Compound & Space group & System & Functional & Remark & Ionization energy [eV] \\
\hline
tetragonal AgCsCl2 & - & (100)-oriented surface, film thickness 12.4 Å & HSEsol & - & 6.12 \\
Zn2SnCdTe4 & #82 & (100)-oriented surface, film thickness 16.3 Å & hybrid DFT (HSE06) & - & 5.52 \\
stannite HgCu2SiTe4 & - & (100)-oriented surface, film thickness 6.1 Å & DFT (r2SCAN) & - & 5.09 \\
ScSbSe2Te & #8 & atomically thin sheet, 2 ML & HSE06+D3 & doubtful & 4.16 \\